Relaxed structures from a DFT study of interstitial H in amorphous In-La oxide (In:La = 5:1)

They can include metastable forms and reference structures, such as a clean host or a free molecule. Learned potentials proposed many of the starting structures, and made any amorphous part.

A periodic cell (HIn50La10O90, charge +1), relaxed in r2SCAN:
151
Lattice="12.7897 0 0 0 12.7897 0 0 0 12.7897" pbc="T T T"
In 0.681 1.34 0.03
O 2.553 2.39 0.287
O 9.868 5.393 0.349
O 1.778 12.215 0.539
O 3.323 5.513 0.58
In 3.856 11.991 0.62
H 6.856 11.997 0.598
In 5.98 1.673 0.688
La 3.432 7.803 0.711
La 7.493 6.744 0.942
O 7.491 9.27 0.886
O 4.666 10.147 1.011
O 10.784 8.592 1.095
In 9.038 3.546 1.318
In 9.394 10.141 1.402
O 0.314 7.011 1.539
O 9.099 12.354 1.493
O 5.068 3.466 1.57
O 11.83 11.233 1.597
In 10.96 6.568 1.731
O 4.528 0.699 1.803
In 12.675 9.19 1.898
In 10.965 0.372 2.042
O 7.537 1.996 1.969
O 0.113 1.182 2.081
O 5.525 7.37 2.233
In 3.213 2.547 2.304
O 1.494 3.918 2.375
O 10.389 2.49 2.507
O 7.776 4.744 2.462
O 1.709 9.98 2.648
In 1.123 12.025 2.552
In 12.398 3.111 2.791
O 9.224 7.012 2.869
O 11.808 5.133 3.04
O 2.755 7.311 3.023
In 8.053 0.248 3.2
In 1.226 5.862 3.199
La 6.359 9.571 3.15
O 6.365 11.971 3.322
In 6.439 3.324 3.363
O 8.739 10.303 3.357
O 2.55 0.605 3.548
In 4.568 6.239 3.689
In 4.612 0.14 3.958
O 4.619 2.381 4.01
O 11.668 9.277 4.003
O 10.01 0.327 4.08
In 2.858 9.118 4.196
In 9.517 8.593 4.266
In 8.075 5.89 4.389
O 4.413 10.492 4.371
O 0.147 12.212 4.38
O 7.653 1.875 4.566
O 3.103 4.958 4.607
O 6.076 5.069 4.604
O 7.366 7.932 4.658
In 9.818 2.338 4.82
O 11.998 2.995 4.925
O 9.357 4.372 5.088
In 11.329 5.205 5.13
O 0.441 6.297 5.144
O 4.322 7.64 5.287
La 11.107 11.43 5.438
In 1.502 0.521 5.457
O 10.556 7.124 5.482
In 12.423 8.323 5.73
In 4.095 3.453 5.778
O 1.69 8.768 5.866
O 5.213 0.182 5.998
O 9.597 9.557 6.159
O 2.748 11.799 6.277
La 2.452 6.493 6.428
In 4.774 10.908 6.438
In 7.01 1.312 6.489
O 2.603 2.042 6.462
La 6.112 7.385 6.738
O 5.926 3.02 6.772
O 8.146 6.334 6.778
O 9.215 2.006 6.882
O 0.016 0.959 7.043
In 12.754 3.002 6.969
O 12.567 10.353 7.008
O 11.308 4.531 7.188
O 6.487 9.778 7.173
In 9.743 7.632 7.414
O 4.059 4.829 7.497
In 1.804 10.279 7.533
In 8.39 10.679 7.469
In 3.512 0.529 7.75
La 8.943 4.313 7.821
O 11.954 7.848 7.779
O 3.735 9.421 7.758
O 10.315 11.711 7.814
O 7.636 12.596 7.777
O 1.021 4.496 7.918
In 9.532 0.729 8.537
O 4.929 11.856 8.532
In 12.277 5.91 8.609
In 5.536 3.664 8.729
O 2.075 6.679 8.738
O 1.944 12.182 8.741
O 9.24 9.25 8.758
In 11.474 10.01 8.777
O 10.112 6.206 8.929
In 0.108 0.429 9.123
O 5.314 7.684 9.142
In 5.396 9.851 9.132
O 4.204 1.94 9.166
O 7.227 2.348 9.21
In 2.747 4.754 9.184
O 7.157 5.015 9.287
O 11.252 1.71 9.402
O 1.379 9.326 9.553
In 3.158 8.053 9.809
La 6.243 0.293 10.044
O 12.316 11.476 10.141
O 8.614 0.227 10.316
O 9.701 3.99 10.379
O 4.621 4.946 10.351
In 6.323 6.456 10.527
O 6.981 10.194 10.538
O 11.168 9.028 10.66
O 2.13 3.701 10.781
O 12.254 6.134 10.806
In 8.969 9.238 10.821
O 1.27 0.9 10.862
In 7.695 3.453 10.932
O 4.077 9.691 10.893
La 2.068 11.224 10.902
In 10.073 5.981 11.028
In 3.214 1.873 11.067
In 0.255 8.15 11.076
In 10.886 2.493 11.313
O 8.384 7.29 11.308
O 4.054 12.698 11.457
O 5.572 2.468 11.624
O 2.119 7.273 11.565
O 9.599 10.767 12.139
In 11.708 11.015 12.119
O 6.884 4.944 12.208
O 5.547 7.477 12.214
In 5.924 9.556 12.221
In 9.032 0.097 12.266
O 8.934 2.328 12.362
O 11.242 0.476 12.474
In 4.803 4.423 12.451
La 1.226 4.897 12.503
O 0.539 9.695 12.51
O 12.331 3.162 12.631
O 6.796 12.594 12.628

A periodic cell (HIn50La10O90, charge +1), relaxed in HSE06:
151
Lattice="12.7897 0 0 0 12.7897 0 0 0 12.7897" pbc="T T T"
In 0.68 1.338 0.043
O 2.531 2.385 0.309
O 9.877 5.411 0.346
O 3.306 5.483 0.542
H 6.85 12.026 0.548
In 3.85 11.981 0.631
O 1.785 12.212 0.572
In 5.976 1.685 0.694
La 3.46 7.745 0.719
La 7.482 6.725 0.923
O 7.47 9.242 0.862
O 4.65 10.129 0.978
O 10.775 8.621 1.143
In 9.065 3.546 1.316
In 9.35 10.131 1.374
O 9.116 12.353 1.481
O 5.067 3.478 1.566
O 0.272 7.044 1.586
O 11.867 11.267 1.614
In 10.942 6.582 1.741
O 4.52 0.708 1.777
In 12.661 9.221 1.912
O 7.541 1.999 1.956
In 10.966 0.373 2.056
O 0.101 1.202 2.085
O 5.515 7.332 2.232
In 3.221 2.566 2.301
O 1.484 3.923 2.417
O 7.794 4.741 2.425
O 10.399 2.489 2.51
In 1.125 12.042 2.58
O 1.67 9.989 2.708
In 12.401 3.103 2.855
O 9.213 7.021 2.872
O 11.785 5.123 3.038
O 2.757 7.288 3.03
La 6.351 9.567 3.11
In 8.053 0.241 3.178
In 1.19 5.879 3.184
O 6.358 11.969 3.224
In 6.456 3.332 3.333
O 8.71 10.277 3.322
O 2.579 0.592 3.558
In 4.573 6.221 3.716
In 4.648 0.168 3.923
O 4.648 2.382 3.987
O 11.658 9.306 4.049
O 9.998 0.319 4.083
In 2.848 9.09 4.209
In 9.507 8.607 4.264
In 8.062 5.906 4.367
O 4.435 10.405 4.38
O 0.162 12.278 4.412
O 7.66 1.861 4.55
O 3.148 4.918 4.634
O 6.108 5.053 4.565
O 7.348 7.945 4.64
In 9.792 2.343 4.821
O 11.947 3.005 4.964
O 9.331 4.387 5.072
In 11.299 5.218 5.119
O 0.431 6.278 5.133
O 4.303 7.566 5.33
La 11.139 11.414 5.428
In 1.557 0.526 5.482
O 10.549 7.139 5.475
In 12.43 8.307 5.735
In 4.132 3.409 5.784
O 5.299 0.125 5.916
O 1.693 8.727 5.879
O 9.578 9.578 6.146
O 2.765 11.789 6.308
La 2.453 6.43 6.413
In 4.782 10.92 6.418
In 7.016 1.299 6.467
O 2.729 1.96 6.465
La 6.127 7.48 6.727
O 5.955 3.003 6.797
O 8.134 6.383 6.784
O 9.221 2.042 6.896
In 12.608 3.006 7.049
O 12.581 10.341 7.024
O 0.104 1.007 7.098
O 11.244 4.568 7.182
O 6.503 9.817 7.181
In 9.742 7.657 7.407
O 4.009 4.729 7.514
In 1.818 10.255 7.54
In 8.402 10.708 7.457
O 3.767 9.459 7.74
In 3.498 0.494 7.817
La 8.893 4.362 7.792
O 11.944 7.835 7.765
O 10.332 11.735 7.781
O 7.666 12.621 7.772
O 0.929 4.479 7.988
In 9.549 0.737 8.524
O 4.969 11.885 8.526
In 12.221 5.919 8.614
In 5.513 3.644 8.748
O 2.153 6.662 8.716
O 9.255 9.289 8.746
In 11.469 10.04 8.776
O 1.946 12.144 8.772
O 10.078 6.232 8.928
O 5.33 7.705 9.137
In 5.389 9.875 9.128
In 0.137 0.427 9.153
O 4.205 1.909 9.204
In 2.717 4.724 9.179
O 7.185 2.358 9.278
O 7.146 5.01 9.284
O 11.279 1.719 9.379
O 1.403 9.312 9.557
In 3.166 8.036 9.822
La 6.252 0.314 10.054
O 12.311 11.483 10.149
O 8.641 0.261 10.31
O 4.617 4.948 10.34
O 9.716 4.008 10.365
In 6.3 6.447 10.504
O 6.973 10.176 10.544
O 11.168 9.027 10.629
O 2.16 3.685 10.795
O 12.241 6.159 10.796
In 8.97 9.239 10.802
O 1.288 0.877 10.889
In 7.728 3.486 10.925
O 4.076 9.68 10.869
La 2.065 11.204 10.925
In 10.069 5.995 11.023
In 3.231 1.849 11.106
In 0.253 8.171 11.069
In 10.89 2.5 11.282
O 8.39 7.3 11.307
O 4.046 12.659 11.468
O 2.104 7.291 11.578
O 5.486 2.457 11.655
O 9.604 10.764 12.129
In 11.703 11.04 12.131
O 6.874 4.934 12.189
O 5.541 7.454 12.205
In 5.906 9.526 12.201
In 9.051 0.111 12.257
O 8.959 2.355 12.354
In 4.798 4.41 12.429
O 11.243 0.474 12.469
La 1.223 4.877 12.467
O 0.505 9.712 12.504
O 12.353 3.152 12.558
O 6.829 12.649 12.603

A periodic cell (HIn50La10O90, charge +1), relaxed in r2SCAN:
151
Lattice="12.7897 0 0 0 12.7897 0 0 0 12.7897" pbc="T T T"
O 2.514 2.366 0.283
O 9.896 5.42 0.366
O 3.331 5.478 0.547
In 3.913 11.946 0.535
O 1.826 12.216 0.504
In 6.078 1.555 0.641
La 3.505 7.761 0.67
La 7.527 6.732 0.884
O 7.545 9.214 0.873
O 4.707 10.116 1.012
O 10.808 8.601 1.061
In 9.123 3.589 1.39
In 9.41 10.144 1.372
O 5.109 3.397 1.532
O 0.343 7.021 1.546
O 9.139 12.34 1.479
O 11.86 11.244 1.595
O 4.573 0.635 1.748
In 11.007 6.58 1.745
In 12.691 9.206 1.875
In 10.987 0.394 1.977
O 7.56 1.973 2.001
O 0.134 1.198 2.051
O 5.568 7.32 2.212
In 3.252 2.524 2.254
O 1.526 3.893 2.379
O 7.757 4.744 2.436
O 10.457 2.497 2.538
In 1.134 12.03 2.498
O 1.736 9.985 2.602
In 12.473 3.071 2.923
O 9.263 6.997 2.853
O 11.864 5.109 3.04
O 2.822 7.298 3.018
La 6.404 9.517 3.113
In 8.104 0.25 3.167
In 1.281 5.851 3.18
In 6.451 3.278 3.338
O 8.77 10.285 3.335
O 6.435 11.943 3.406
O 2.554 0.621 3.495
In 4.642 6.243 3.724
In 4.561 0.064 3.839
O 4.657 2.282 3.991
O 11.704 9.289 3.97
O 10.051 0.325 4.061
In 2.878 9.113 4.13
In 9.525 8.573 4.256
O 4.426 10.488 4.328
In 8.09 5.877 4.354
O 0.232 12.195 4.371
O 7.707 1.862 4.591
O 3.149 4.94 4.565
O 6.102 4.99 4.636
O 7.361 7.905 4.605
In 9.849 2.351 4.786
O 11.993 2.982 5.018
O 9.395 4.379 5.023
H 6.358 12.215 4.986
In 11.368 5.21 5.133
O 0.502 6.3 5.125
O 4.394 7.608 5.348
La 11.147 11.395 5.343
In 1.553 0.553 5.441
O 10.654 7.162 5.446
In 4.112 3.423 5.726
In 12.483 8.324 5.69
O 5.802 12.607 5.727
O 1.747 8.791 5.826
O 9.589 9.568 6.13
O 2.907 11.876 6.257
O 2.774 1.942 6.442
La 2.504 6.494 6.397
In 4.78 10.793 6.431
In 7.185 1.359 6.566
O 8.29 6.381 6.639
O 5.808 2.812 6.816
O 9.285 2.064 6.888
La 6.193 7.26 6.856
O 0.112 0.926 7.01
O 12.602 10.347 6.958
In 12.47 2.934 7.218
O 11.251 4.633 7.194
O 6.519 9.742 7.22
In 9.819 7.66 7.381
O 4 4.79 7.452
In 1.821 10.29 7.488
In 8.408 10.691 7.472
O 10.367 11.701 7.733
O 11.996 7.869 7.768
O 3.721 9.452 7.783
In 3.463 0.526 7.866
La 8.901 4.407 7.867
O 7.753 12.652 7.946
O 0.923 4.395 8.04
O 5 11.918 8.418
In 9.733 0.737 8.451
In 12.307 5.941 8.629
In 5.503 3.741 8.693
O 2.046 6.668 8.702
O 9.31 9.277 8.736
O 1.959 12.103 8.725
O 6.913 5.39 8.766
In 11.54 9.99 8.751
O 10.121 6.259 8.954
In 0.181 0.417 9.087
O 11.48 1.926 9.126
O 4.214 1.941 9.219
O 7.195 2.55 9.22
In 2.703 4.737 9.169
O 5.243 7.745 9.156
In 5.397 9.901 9.155
O 1.347 9.325 9.533
In 3.14 8.067 9.782
La 6.236 0.405 10.027
O 12.274 11.519 10.093
O 4.619 4.962 10.32
O 9.142 0.899 10.399
O 9.61 4.001 10.351
In 6.3 6.459 10.466
O 7.034 10.21 10.502
O 11.197 9.057 10.661
O 1.312 0.866 10.825
O 2.192 3.712 10.818
O 12.263 6.144 10.832
In 9.007 9.199 10.79
O 4.082 9.739 10.893
La 2.05 11.19 10.927
In 10.094 5.949 11.046
In 3.224 1.867 11.102
In 7.721 3.319 11.066
In 0.26 8.149 11.098
In 10.774 2.354 11.164
O 8.402 7.27 11.273
O 4.062 12.683 11.384
O 2.138 7.291 11.545
O 5.573 2.494 11.632
O 6.884 4.975 12.061
O 9.575 10.79 12.078
In 11.689 11.034 12.087
O 5.598 7.521 12.181
In 6.001 9.619 12.221
In 8.917 0.065 12.262
O 6.835 12.734 12.294
O 12.295 3.122 12.383
In 4.812 4.394 12.423
O 11.288 0.437 12.461
O 8.968 2.382 12.506
La 1.191 4.846 12.493
O 0.535 9.728 12.489
In 0.63 1.341 12.757

A periodic cell (HIn50La10O90, charge +1), relaxed in HSE06:
151
Lattice="12.7897 0 0 0 12.7897 0 0 0 12.7897" pbc="T T T"
O 2.491 2.364 0.292
O 9.915 5.434 0.364
O 3.308 5.454 0.515
In 3.904 11.938 0.545
O 1.832 12.211 0.521
In 6.075 1.568 0.623
La 3.519 7.711 0.689
La 7.52 6.718 0.879
O 7.518 9.192 0.867
O 4.691 10.105 0.988
O 10.792 8.623 1.102
In 9.366 10.135 1.349
In 9.153 3.591 1.382
O 5.107 3.408 1.516
O 9.144 12.337 1.47
O 0.311 7.054 1.598
O 11.889 11.27 1.618
O 4.584 0.638 1.72
In 10.994 6.591 1.759
In 12.669 9.232 1.883
In 10.988 0.389 1.991
O 7.552 1.964 1.986
O 0.125 1.217 2.051
In 3.258 2.556 2.237
O 5.559 7.294 2.225
O 1.519 3.903 2.409
O 7.781 4.738 2.397
O 10.46 2.492 2.537
In 1.127 12.048 2.509
O 1.696 9.999 2.635
O 9.253 6.998 2.859
In 12.47 3.071 2.952
O 11.847 5.102 3.039
In 8.1 0.247 3.149
O 2.826 7.292 3.05
La 6.398 9.504 3.105
In 1.255 5.866 3.178
In 6.466 3.288 3.297
O 8.746 10.255 3.309
O 6.43 11.94 3.406
O 2.586 0.589 3.5
In 4.599 0.122 3.812
In 4.653 6.238 3.764
O 4.674 2.3 3.958
O 11.697 9.303 4.009
O 10.039 0.316 4.061
In 2.838 9.119 4.133
In 8.084 5.881 4.346
In 9.514 8.575 4.257
O 4.446 10.392 4.354
O 0.228 12.244 4.382
O 7.709 1.846 4.574
O 3.187 4.91 4.588
O 6.136 4.971 4.587
O 7.354 7.905 4.602
In 9.835 2.351 4.785
O 11.963 2.988 5.028
O 9.384 4.382 5.004
H 6.336 12.201 4.985
In 11.347 5.212 5.128
O 0.496 6.281 5.121
La 11.164 11.374 5.326
O 10.652 7.167 5.441
O 4.415 7.506 5.434
In 1.595 0.522 5.454
In 4.148 3.397 5.728
In 12.488 8.303 5.696
O 5.78 12.605 5.711
O 1.748 8.755 5.836
O 9.572 9.579 6.12
O 2.882 11.816 6.281
O 2.886 1.859 6.405
La 2.513 6.448 6.394
In 4.769 10.784 6.428
In 7.187 1.356 6.543
O 8.298 6.399 6.645
O 5.861 2.84 6.819
O 9.267 2.084 6.889
La 6.22 7.314 6.879
O 0.221 0.992 7.048
O 12.606 10.337 6.97
In 12.448 2.953 7.235
O 11.225 4.634 7.186
O 6.525 9.77 7.225
In 9.823 7.676 7.373
O 3.959 4.706 7.471
In 1.821 10.262 7.509
In 8.411 10.71 7.457
O 10.367 11.728 7.692
O 11.99 7.856 7.758
O 3.734 9.466 7.795
In 3.462 0.489 7.888
La 8.882 4.433 7.856
O 7.758 12.668 7.931
O 0.88 4.423 8.078
In 9.732 0.748 8.432
O 5.014 11.92 8.422
In 12.257 5.942 8.625
In 5.494 3.735 8.699
O 2.131 6.674 8.695
O 9.316 9.308 8.723
In 11.523 10.024 8.744
O 1.961 12.086 8.748
O 6.9 5.386 8.762
O 10.1 6.274 8.95
In 0.202 0.427 9.098
O 11.493 1.925 9.099
O 4.211 1.91 9.229
In 2.69 4.737 9.172
O 5.27 7.767 9.172
In 5.4 9.917 9.158
O 7.171 2.555 9.274
O 1.365 9.324 9.544
In 3.156 8.073 9.798
La 6.206 0.439 10.025
O 12.265 11.536 10.086
O 9.613 4.019 10.343
O 4.62 4.962 10.314
O 9.226 0.908 10.394
In 6.287 6.449 10.456
O 7.026 10.171 10.522
O 11.195 9.066 10.63
O 1.316 0.855 10.842
O 2.209 3.705 10.816
O 12.254 6.169 10.818
In 9.009 9.202 10.774
O 4.082 9.74 10.883
La 2.047 11.188 10.937
In 10.092 5.961 11.043
In 3.226 1.855 11.118
In 10.778 2.365 11.129
In 7.738 3.342 11.073
In 0.26 8.171 11.084
O 8.416 7.28 11.283
O 4.055 12.671 11.4
O 5.51 2.495 11.642
O 2.128 7.323 11.564
O 6.877 4.973 12.05
O 9.577 10.79 12.073
In 11.68 11.057 12.085
O 6.875 0.016 12.248
O 5.584 7.487 12.187
In 5.976 9.574 12.212
In 8.941 0.084 12.253
O 12.305 3.11 12.327
In 4.807 4.394 12.404
O 11.291 0.429 12.478
O 8.981 2.406 12.494
La 1.186 4.828 12.458
O 0.495 9.749 12.476
In 0.621 1.338 12.763

A periodic cell (HIn50La10O90, charge +1), relaxed in r2SCAN:
151
Lattice="12.7897 0 0 0 12.7897 0 0 0 12.7897" pbc="T T T"
O 2.698 1.861 0.351
O 9.903 5.392 0.363
O 1.576 12.11 0.413
In 3.586 12.532 0.521
In 6.135 1.6 0.603
O 3.293 5.515 0.585
La 3.495 7.733 0.663
La 7.501 6.753 0.901
O 7.476 9.288 0.937
O 4.758 10.637 0.975
O 10.779 8.548 1.082
In 9.117 3.565 1.381
In 9.414 10.147 1.381
O 5.091 3.426 1.482
O 0.363 6.955 1.512
H 5.379 11.174 1.506
O 9.097 12.337 1.476
O 11.777 11.201 1.587
In 11.006 6.535 1.755
In 12.678 9.163 1.839
O 4.779 0.639 1.855
In 10.948 0.381 1.986
O 0.11 1.176 2.02
O 7.58 1.984 2.003
O 5.553 7.387 2.24
In 3.291 2.537 2.295
O 1.538 3.843 2.298
O 7.757 4.749 2.409
O 10.463 2.485 2.528
In 1.077 11.999 2.487
O 1.715 9.971 2.564
In 12.484 3.032 2.929
O 9.262 6.964 2.861
O 11.912 5.082 3.041
O 2.819 7.314 3.038
In 8.041 0.204 3.179
In 1.326 5.801 3.2
In 6.446 3.29 3.313
La 6.496 9.454 3.309
O 2.601 0.527 3.435
O 8.858 10.256 3.377
O 6.417 11.844 3.42
In 4.642 6.249 3.727
In 4.652 0.077 3.959
O 4.645 2.341 3.989
O 11.757 9.232 3.968
O 10.012 0.297 4.051
In 2.838 9.147 4.123
In 9.616 8.524 4.25
O 0.17 12.215 4.33
In 8.117 5.836 4.365
O 4.459 10.39 4.36
O 3.134 4.933 4.534
O 7.656 1.826 4.566
O 6.117 5.008 4.592
O 7.439 7.871 4.685
In 9.821 2.306 4.784
O 12.004 2.943 5.015
O 9.426 4.338 4.991
In 11.402 5.155 5.136
O 0.539 6.246 5.152
La 11.124 11.362 5.328
In 1.539 0.516 5.399
O 4.455 7.526 5.41
O 10.688 7.105 5.452
In 4.107 3.419 5.741
In 12.505 8.275 5.715
O 1.758 8.761 5.829
O 5.281 0.103 5.991
O 9.627 9.512 6.136
O 2.79 11.762 6.199
O 2.716 1.947 6.382
La 2.555 6.51 6.411
In 4.795 10.822 6.427
In 7.032 1.289 6.487
O 8.327 6.304 6.642
O 5.926 2.989 6.752
O 9.241 2.038 6.856
La 6.246 7.236 6.889
O 0.077 0.864 6.969
O 12.591 10.308 6.95
In 12.456 2.87 7.241
O 11.289 4.598 7.192
O 6.509 9.73 7.189
In 9.84 7.606 7.386
In 8.399 10.649 7.44
O 3.933 4.751 7.474
In 1.82 10.289 7.481
In 3.586 0.494 7.687
O 10.339 11.661 7.73
O 12.011 7.822 7.787
O 3.717 9.432 7.793
La 8.894 4.343 7.859
O 7.714 12.62 7.863
O 0.846 4.208 8.34
In 9.685 0.714 8.403
O 4.988 11.854 8.52
In 5.522 3.772 8.666
In 12.313 5.888 8.657
O 2.003 6.6 8.721
O 9.264 9.224 8.719
In 11.505 9.989 8.728
O 2.028 12.13 8.7
O 6.947 5.41 8.801
In 0.211 0.384 9.044
O 10.136 6.216 8.965
O 11.452 1.861 9.099
O 4.218 1.966 9.094
O 7.195 2.564 9.222
In 2.691 4.686 9.243
O 5.238 7.731 9.173
In 5.387 9.874 9.166
O 1.379 9.294 9.53
In 3.138 8.021 9.771
La 6.261 0.401 10
O 12.319 11.49 10.079
O 4.63 5.021 10.283
O 9.117 0.849 10.361
O 9.601 3.987 10.351
In 6.313 6.486 10.5
O 7.037 10.208 10.5
O 11.179 9.053 10.621
O 1.298 0.924 10.777
In 9 9.199 10.779
O 12.248 6.15 10.872
La 2.103 11.165 10.872
In 3.227 1.845 10.963
O 4.086 9.686 10.965
In 10.757 2.328 11.124
In 7.69 3.356 11.063
O 2.423 3.777 11.084
In 10.073 5.938 11.05
In 0.245 8.156 11.054
O 8.395 7.274 11.301
O 4.039 12.688 11.304
O 2.118 7.258 11.54
O 5.542 2.496 11.593
O 6.828 4.996 12.074
O 9.59 10.77 12.082
In 11.712 11.043 12.079
In 8.921 0.048 12.244
O 5.599 7.597 12.226
In 5.989 9.718 12.237
O 12.328 3.136 12.308
O 6.843 12.751 12.259
O 11.261 0.443 12.441
In 4.704 4.377 12.357
O 8.944 2.374 12.476
La 1.077 4.992 12.506
O 0.497 9.667 12.489
In 0.597 1.341 12.717

A periodic cell (HIn50La10O90, charge +1), relaxed in HSE06:
151
Lattice="12.7897 0 0 0 12.7897 0 0 0 12.7897" pbc="T T T"
O 2.674 1.909 0.338
O 9.924 5.409 0.361
O 1.606 12.124 0.438
O 3.266 5.456 0.527
In 3.599 12.545 0.513
In 6.158 1.609 0.601
La 3.499 7.647 0.689
La 7.503 6.736 0.901
O 7.456 9.253 0.926
O 4.783 10.672 0.949
O 10.766 8.569 1.126
In 9.149 3.566 1.384
In 9.37 10.136 1.362
O 5.112 3.455 1.484
H 5.409 11.176 1.504
O 9.109 12.328 1.466
O 0.337 6.973 1.552
O 11.813 11.226 1.607
O 4.753 0.71 1.82
In 10.997 6.545 1.771
In 12.659 9.187 1.839
In 10.951 0.372 2.002
O 0.104 1.187 2.027
O 7.589 1.973 2.004
In 3.308 2.578 2.266
O 1.532 3.845 2.339
O 5.544 7.338 2.259
O 7.783 4.743 2.377
O 10.467 2.472 2.533
In 1.081 12.012 2.5
O 1.678 9.974 2.59
O 9.254 6.971 2.87
In 12.479 3.029 2.954
O 11.887 5.07 3.04
O 2.824 7.29 3.069
In 8.037 0.176 3.167
In 1.297 5.804 3.199
In 6.469 3.29 3.29
La 6.485 9.431 3.286
O 6.377 11.838 3.291
O 2.63 0.484 3.449
O 8.823 10.234 3.351
In 4.653 6.23 3.783
In 4.687 0.132 3.924
O 4.656 2.355 3.962
O 11.743 9.252 4.01
O 10.001 0.28 4.056
In 2.792 9.14 4.122
In 9.603 8.534 4.254
O 0.182 12.242 4.347
In 8.11 5.846 4.365
O 4.483 10.249 4.389
O 7.653 1.784 4.558
O 3.158 4.899 4.556
O 6.154 4.976 4.558
O 7.427 7.872 4.683
In 9.801 2.297 4.787
O 11.97 2.948 5.022
O 9.404 4.333 4.966
In 11.368 5.153 5.131
O 0.518 6.23 5.136
La 11.152 11.346 5.326
In 1.583 0.485 5.412
O 10.678 7.11 5.446
O 4.472 7.391 5.518
In 4.125 3.387 5.743
In 12.506 8.254 5.716
O 1.759 8.724 5.84
O 5.34 0.038 5.922
O 9.611 9.532 6.129
O 2.802 11.733 6.227
O 2.798 1.879 6.371
La 2.537 6.447 6.415
In 4.796 10.811 6.409
In 7.031 1.266 6.476
O 8.331 6.321 6.65
O 5.918 2.944 6.774
O 9.225 2.056 6.86
La 6.264 7.285 6.929
O 0.161 0.92 6.999
O 12.601 10.298 6.974
In 12.439 2.892 7.241
O 11.234 4.586 7.186
O 6.521 9.76 7.209
In 9.836 7.625 7.377
In 8.405 10.674 7.435
O 3.908 4.678 7.487
In 1.829 10.263 7.5
In 3.574 0.463 7.73
O 10.346 11.694 7.702
O 12.003 7.801 7.768
O 3.743 9.47 7.806
La 8.865 4.364 7.857
O 7.728 12.637 7.875
O 0.838 4.309 8.235
In 9.688 0.735 8.394
O 5.014 11.887 8.52
In 12.245 5.886 8.637
In 5.506 3.763 8.672
O 2.108 6.634 8.721
O 9.277 9.258 8.71
In 11.489 10.024 8.727
O 2.023 12.114 8.721
O 6.906 5.42 8.779
In 0.217 0.387 9.049
O 10.105 6.234 8.962
O 4.217 1.943 9.125
O 11.473 1.873 9.082
In 2.676 4.705 9.222
O 5.261 7.766 9.206
In 5.394 9.91 9.169
O 7.185 2.589 9.257
O 1.402 9.303 9.548
In 3.162 8.043 9.803
La 6.231 0.453 10.007
O 12.304 11.503 10.079
O 9.607 4.005 10.348
O 4.62 4.993 10.302
O 9.193 0.875 10.366
In 6.296 6.475 10.493
O 7.03 10.169 10.526
O 11.177 9.048 10.588
O 1.283 0.901 10.797
O 12.243 6.167 10.843
In 9.001 9.199 10.765
La 2.092 11.173 10.888
In 3.187 1.86 10.966
O 2.315 3.76 10.992
In 10.069 5.95 11.049
In 0.245 8.178 11.039
O 4.089 9.708 10.96
In 10.765 2.34 11.103
In 7.714 3.366 11.076
O 8.403 7.284 11.306
O 4.022 12.716 11.305
O 5.554 2.509 11.615
O 2.102 7.288 11.565
O 6.845 5.008 12.057
O 9.593 10.766 12.078
In 11.701 11.067 12.085
O 6.882 0.022 12.224
In 8.945 0.061 12.236
O 5.572 7.56 12.239
In 5.963 9.669 12.233
O 12.327 3.124 12.285
In 4.752 4.376 12.363
O 11.265 0.436 12.457
O 8.963 2.398 12.478
La 1.064 4.978 12.452
O 0.456 9.689 12.478
In 0.589 1.34 12.732
